* wurtzite AlN alloyed with Ca and Si at 16.7% and 16.7% of the cation sites, respectively, single-domain (0001) epitaxial film, +3% biaxial strain, alloy modeled by one Al32Ca8Si8N48 SQS: PBEsol (remark: the same calculation in r2SCAN+rVV10 missed its lab check) effective thin-film piezoelectric coefficient d33,f (substrate-clamped, along the surface normal) 8.20 pm/V
* wurtzite-type GaN with lutetium substituted on 8.33% of the cation sites, single-domain (0001) epitaxial film, +3% biaxial strain, alloy modeled by one Ga44Lu4N48 SQS: r2SCAN (remark: the same calculation in r2SCAN+rVV10 missed its lab check) effective thin-film piezoelectric coefficient d33,f (substrate-clamped, along the surface normal) 5.16 pm/V
* polar orthorhombic (Pca21) ZrO2 with N on 3.12% of the anion sites and compensating vacancies on 1.56% of the O sites, (001) film at +2% biaxial strain, Zr32O61N2 cell, single domain, axis 1 the long one and 3 along the polarization as counted from fluorite: r2SCAN (remark: not checked against measurements) effective thin-film piezoelectric coefficient d33,f (substrate-clamped, along the surface normal) -4.98 pm/V
* Pca2₁ HfO2 with 6.25% In on cation sites, compensated by vacancies on 1.56% of O sites, (001)-oriented film, ε = +2% (biaxial), one Hf30In2O63 special quasirandom structure, monodomain, x1 along the long cell axis, x3 along P referenced to fluorite: LDA (remark: not checked against measurements) effective thin-film piezoelectric coefficient d33,f (substrate-clamped, along the surface normal) -4.88 pm/V